{"formula": "monoclinic ZrTi6PtSi8", "sg": "Pm, monoclinic", "case": "under 7.5 GPa", "xc": "vdW-DF-cx", "theoretical Eg [eV]": 0.00}
{"formula": "RuRhAl", "sg": "I4mm", "xc": "DFT (LDA)", "theoretical Eg [eV]": 0.00}